First-principles data

When the reaction O-WCl4* + H2O2 → O-WCl3(OOH)* + HCl (co-reactant's ligand exchange; following O-H* + WCl5 → O-WCl4* + HCl; the grafted W is bonded to one O and one OH of the surface) on α-cristobalite SiO2(101) with 4.9 single Si-OH groups per nm² (in-plane supercell area 1.63 nm²) is calculated with transition-state theory on RPBE//r2SCAN+rVV10 (remark: r2SCAN+rVV10 missed its lab check on barriers; a lower path may exist; the saddle may be that of another motion), the log10(rate/s⁻¹) per free site from the gas at 1 Torr, 300 °C is 3.3, the log10(rate/s⁻¹) per free site from the gas at 1 Torr, 400 °C is 3.2, the log10 of the surface reaction rate constant in s⁻¹, starting from the adsorbed state, at 100 °C is 5.6, the log10 of the surface reaction rate constant in s⁻¹, starting from the adsorbed state, at 200 °C is 7.3, the log10 of the surface reaction rate constant in s⁻¹, starting from the adsorbed state, at 300 °C is 8.5 and the log10 of the surface reaction rate constant in s⁻¹, starting from the adsorbed state, at 400 °C is 9.3.